Simulation summary

1. amorphous HfAl2O5, reaction Al-O + HCl → Al-Cl + H-O of one molecule with one Al-O bond, at one 1.99 Å bond picked for a low transition state, with the attacked Al bonded to 5 O, and the leaving O to 2 Al and 1 Hf at angles of 86° and 130° to the bond: rev-vdW-DF2 on r2SCAN+rVV10 geometries (remark: the same calculation in r2SCAN+rVV10 missed its lab check on reaction energies; a learned potential made the glass; other bonds change too; the search is unsure in glasses with a metal; the molecule falls apart with no barrier) overall reaction energy from the free gas molecule and guest-free glass to the product (negative if downhill) -0.04 eV
2. amorphous indium gallium oxide with an atomic In:Ga ratio of 1:1, O atom (bonded to 1 In and 2 Ga; 2.78 Å from the defect) at an O vacancy holding one H (charge +1; as H on metal; the missing O was bonded to 3 In and 1 Ga; nearest metals Ga at 1.9 Å, In at 2.3 Å, In at 2.6 Å, In at 2.7 Å and Ga at 3.6 Å): LAK on r2SCAN geometries (remark: such values missed their lab check; a learned potential made the glass) C_Q (e²qQ/h) of ¹⁷O 5.87 MHz
3. oxidised Sn nitride surface cluster SnF3-NHSn(OH)3, first transition state of aqueous Sn-N bond cleavage by HCl, 3 further explicit waters, etchant at 1 mol/L, its parts already together, a path on which the metal first binds the new group; at this point: Sn-Cl forms: ωB97M-V/SMD//B3LYP-D4 Sn(central)–N(leaving) Wiberg index 0.51, IAO charge on the central Sn atom 2.06 e, leaving N atom charge (IAO) -0.94 e, Wiberg bond index of the forming Sn–Cl bond 0.11
4. bare rutile TiO2(110), ordered monolayer of the sulfonic acid C12H26O3S (R-SO3H → RSO3* + H*, R = dodecyl, H* on a surface anion), 2.61 molecules per nm², 1 per cell: r2SCAN+rVV10 on rev-vdW-DF2 geometries (remark: not checked against measurements; sensitive to the slab's thickness) average reaction energy per adsorbate (uncoated surface and gas as reference, negative = favourable) -3.32 eV
5. free-standing (100) slab of polar orthorhombic (Pca21) Hf0.5Zr0.5O2 with 6 cation layers, polar along c, alternating Hf and Zr planes, each face with 1 × (3 O out, 2 N in) per 26 Å² cell: HSE06 on r2SCAN+rVV10 geometries (remark: not checked against measurements) vacuum level on the side the polarization points toward minus that on the opposite side -0.15 eV
6. diffusion of the pair of substitutional Cl and a vacancy on Al sites along the coincidence interface of Al3Sc(111) with Ru(0001), matched at 3:13 surface cells, rotated by 16.1°, Ru strained by 2.7% and 2.7%: DFT (PBEsol) (remark: the same calculation in r2SCAN missed its lab check; an idealized interface) E_segr vs the same defect in bulk Al3Sc (<0 = bound) -0.95 eV
7. initially clean (100) surface of cubic TaN after 5.2 N per nm² were each replaced by 2 O, removal of one surface atom as Ta(g), 0.77 nm² surface cell: r2SCAN+rVV10 (remark: not checked against measurements; a rebuilt layer, which a real surface needn't reach; an upper bound; r2SCAN+rVV10's magnetism here may be an artefact; the slab may be too thin; the starting surface has a lower form) energy of removal at the most favourable site found, using surface ligands where any are needed 12.20 eV
8. TS of the protolysis SnClF3(g) + HF(g) → SnF4(g) + HCl(g), singlet-state reaction: ωB97X-D3(BJ) imaginary frequency magnitude 623 cm⁻¹, total Hirshfeld charge of the reactant 1 fragment 0.02 e
9. dissociation step *RhCl(CO)2 → *RhCl(CO) + *CO on Al/Rh(211) with 5.6 Al atoms per nm² already on the surface, surface cell area 1.07 nm²: rev-vdW-DF2 (remark: this method missed its lab check on clean surfaces' barriers; a ligand is bound by another atom than usual; an adsorbed state may be short-lived; it may split as it lands) activation energy from the adsorbed reactant 0.06 eV
10. F at the Σ17 (530)[001] STGB in bcc W, area per solute atom of 0.88 nm²: DFT (r2SCAN) (remark: not checked against measurements; a lower, rearranged form isn't counted) ΔE_seg,FS from substitutional bulk W, solute in as-cleaved position, negative if bound -6.12 eV
11. P on the In sublattice near the interface of an In0.5Ga0.5As film pseudomorphic to InP(001), 6.8 Å into the InP from interface 1, site bonded to 4 P: hybrid DFT (HSE06) (remark: one site in one model) spin-only total magnetic moment of the supercell, charge state 0 0.00 μ_B, d(P–P), shortest bond of the P atom, q = 0 2.278 Å, IAO partial charge on P (charge state 0) 0.17 e
12. amorphous mixed oxide of indium, gallium and zinc in the atomic proportions 2:1:3, O atom (bonded to 2 In, 1 Ga and 1 Zn; 3.54 Å from the defect) at interstitial H (charge -1; as a hydroxyl; nearest metals Zn at 2.5 Å, Zn at 2.6 Å, In at 2.8 Å, Ga at 3.0 Å and In at 3.2 Å): LAK on r2SCAN geometries (remark: such values missed their lab check; a learned potential made the glass; it may ionize in a larger cell; metals trap two of the electrons, and in HSE06 such forms are almost never as stable as charge +1; includes a lasting rearrangement of the glass) C_Q (e²qQ/h) of ¹⁷O 2.34 MHz
13. reaction CH3C(CH2)C(CH3)CH3* → dmbd* + H* on Al/Ru-terminated RuAl(110), dmbd: 2,3-dimethylbutadiene: RPBE//rev-vdW-DF2 activation energy from the adsorbed reactant 0.16 eV
14. reaction MoH(cyclo[CCHCHCHCH])(CO)3* → MoH(CO)3* + cyclo[CCHCHCHCH]* on Mo(110): harmonic transition-state theory on optB88-vdW//rev-vdW-DF2 (remark: the same calculation in rev-vdW-DF2 missed its lab check on barriers; an adsorbate's ring lies on the surface, and has nearly left its metal; the barrier may be far too high, as the path may not begin at the reactant's lowest pose) 200 °C forward rate constant, log10(k/s⁻¹) 5.8, 300 °C forward rate constant, log10(k/s⁻¹) 7.1, 400 °C forward rate constant, log10(k/s⁻¹) 8.0
15. Hf (P6_3/mmc, no. 194), diffusion of interstitial Cr: DFT (r2SCAN) μ(Cr) in the lowest-energy state 1.32 μ_B, ground-state relaxation volume 14.6 Å³, closest Cr-Hf contact in the lowest-energy structure 2.27 Å
16. polar orthorhombic (Pca21) ZrO2 with Sc on 12.5% of the cation sites and Mo on 6.25% of the cation sites, stress-free, one quasi-random Zr26Sc4Mo2O64 cell, single domain, axis 1 the long one and 3 along the polarization as counted from fluorite: hybrid DFT (HSE06) (remark: not checked against measurements) e33 piezoelectric coefficient -1.97 C m⁻², e31 piezoelectric coefficient -2.98 C m⁻², e32 piezoelectric coefficient -2.10 C m⁻², e15 piezoelectric coefficient -0.52 C m⁻², e24 piezoelectric coefficient 0.27 C m⁻²
17. HfO2(-111) (monoclinic, hydroxylated, 2.3 terminal OH nm⁻² + 2.3 bridging OH nm⁻²), C atom (in C9H23HfN3; bonded to H, N and C) of the adsorbed product of the step O-Hf(NEtMe)3* + O → O-Hf(NEtMe)2(NMeCHMe)* + OH (earlier: Hf(NEtMe)4 binds at O-H and loses NEtMe as HNEtMe), adsorbed at a surface density of 0.76 × 10¹⁴ per cm²: r2SCAN on r2SCAN+rVV10 geometries (remark: the product may have lower forms) ground-state Bader charge of C 0.41 e, atoms-in-molecules (AIM) charge on C with the core vacancy present and its charge counted -0.63 e, C atomic spin moment (ground state) 0.35 μ_B, C local magnetic moment (spin part, with core hole) 0.29 μ_B, gain in QTAIM electron population of the adsorbate due to the core hole (exaggerates the charge transfer) 0.20
18. exit-channel complex of the gas-phase WO2Cl2 + SiH(CH3)3 → WH(O)2Cl + SiCl(CH3)3 ligand exchange, multiplicity = 1: PW6B95-D3(BJ)//ωB97X-D3(BJ) (remark: not checked against measurements) enthalpy relative to the separated reactants at 298 K -13.5 kJ/mol
19. diamond-cubic Ge (Fd-3m, no. 227), Si–H defect pair (Si_{Ge}–H_{i}), total magnetic moment 0 μB for q = +1 and 1 μB for q = 0: DD-r2SCAN (remark: one charge is never the lowest (negative U); from an extrapolated curve; such values missed their lab check) reorganisation energy λ for q = 0, starting at the q = +1 equilibrium geometry 0.03 eV, S (q = 0, from the q = +1 geometry) 1.8
20. reactant complex of the gas-phase ligand exchange Sc(N(CH3)2)3 + SiH2Cl2 → Sc(N(CH3)2)2Cl + SiH2ClN(CH3)2, multiplicity = 1: PW6B95-D3(BJ)//ωB97X-D3(BJ) (remark: not checked against measurements) enthalpy relative to the separated reactants at 298 K -77.8 kJ/mol
21. HF-modified H-Si(111) (originally one H on each top Si, 3.5 HF/nm² added), recoil ejection of F from the surface, F bonded to 1 surface Si atom and 0.28 Å lower than the highest atom, initial velocity along the outward normal, 1.15 nm² supercell, T = 0 K: r2SCAN molecular dynamics (remark: not checked against measurements; may be off, as the trajectory didn't conserve energy well) estimated final outward KE of escaped F3Si following a recoil of 4.66 eV 0.01 eV
22. AlF3, fluorine recoil atom, 176-atom α-AlF3 supercell at 0 K, 2-fold Al-coordinated recoil atom, direction ≈ [10-10] + 3°, 49° to the nearest bond, b = 0.3 Å for the F atom 5.0 Å ahead, one trajectory, T_recoil = 29.7 eV: HSE06 on r2SCAN geometries (remark: not checked against measurements) excess potential energy ΔE_pot over the pristine lattice at the trajectory's highest-energy snapshot 22.51 eV
23. SiH4 on Si-terminated tetragonal MoSi2(112) with 4.0 PF3 nm⁻² preadsorbed, surface cell area 1.24 nm²: rev-vdW-DF2 (remark: the surface itself rearranges; the layer rearranges into a lower form than its reference; an adsorbed state may be short-lived; the layer has a lower arrangement that the search missed; the search may have missed a lower arrangement of the layer) net atoms-in-molecules (AIM) charge of the adsorbate 0.07 e, ΔWF on adsorption -0.35 eV, highest harmonic vibrational frequency of the adsorbate 2211 cm⁻¹
24. the aqueous equilibrium [Ru(C2H4NO2)2(H2O)2]⁺ ⇌ [Ru(C2H4NO2)2(OH)(H2O)] + H⁺, ligand, in any protonation state: glycinate: ωB97M-V/SMD//B3LYP-D4 with no outer waters and a literature proton hydration energy (remark: this method missed its lab check; the method's mean absolute error on like measurements is 4.1 log units) acid dissociation constant (pKa) at 25 °C 1.8, ΔG°_rxn(25 °C) 10.1 kJ/mol